compound & system & functional & remark & result \\
\hline
dissociation step N$_2$H$_4$(ad) → 2 NH$_2$(ad) on Ru(10$\bar{1}$5) initially covered with 1.8 × 10¹⁴ acac per cm² & 1.69 nm² cell, acac: acetylacetonate & optB88-vdW//rev-vdW-DF2 & the same calculation in rev-vdW-DF2 missed its lab check on clean surfaces' barriers & activation energy from the adsorbed reactant 0.37 eV; activation barrier for the back reaction starting from separately adsorbed products 2.37 eV \\
elementary step AlCl3* → AlCl2* + Cl* on NiAl(110) (Al/Ni termination, CH2CHCH2 precoverage 3.2 nm⁻²) & simulation cell of 0.94 nm² in the surface plane & rev-vdW-DF2 & this method missed its lab check on clean surfaces' barriers; the surface itself rearranges & activation energy from the adsorbed reactant 0.54 eV; ΔE$_a$,app (covered − clean), with gas-phase reference states -0.01 eV \\
reaction Ir(acac)3* → Ir(CH$_3$C(O)CC(CH$_3$)O)(acac)2* + H* on Ir(211) predosed with 2.2 Si per nm² & 1.82 nm² cell, acac: acetylacetonate & optB88-vdW//rev-vdW-DF2 & the same calculation in rev-vdW-DF2 missed its lab check on clean surfaces' barriers; the barrier may be far too high, as the path may not begin at the reactant's lowest pose & activation energy from the adsorbed reactant 1.02 eV; apparent activation barrier, referenced to the gas-phase reactant -1.93 eV \\
reaction MoH2Cp2* → MoH2(cyclo[CCHCHCHCH])(Cp)* + H* on Mo(110) precovered with 10.3 CO per nm² & 1.75 nm² cell & optB88-vdW//rev-vdW-DF2 & the same calculation in rev-vdW-DF2 missed its lab check on clean surfaces' barriers; an adsorbate's ring lies on the surface, and has nearly left its metal; an adsorbed state may be short-lived; the barrier may be far too high, as the path may not begin at the reactant's lowest pose & activation energy from the adsorbed reactant 1.07 eV \\
reaction Rh(C2H4)2(acac)* → Rh(C2H4)2* + acac* on Rh(111) precovered with 1.3 acac per nm² & 1.57 nm² cell, acac: acetylacetonate & RPBE//rev-vdW-DF2 & the reactant is unbound in this method, so this means little & activation energy from the adsorbed reactant 0.53 eV \\
Si$_2$Cl$_6$(ads) → SiCl$_2$SiCl$_3$(ads) + Cl(ads) on tetragonal MoSi$_2$(112) (Si termination, Cl precoverage 6.5 nm⁻²) & 1.24 nm² cell & RPBE//rev-vdW-DF2 & the surface itself rearranges; the saddle has no imaginary mode on a rigid slab; the layer rearranges into a higher form than its reference, and a lower one may exist; may include a further rebuilding of the surface; the barrier may be too low, as DFT didn't follow the whole path; the reactant is unbound in this method, so this means little & activation energy from the adsorbed reactant 2.44 eV \\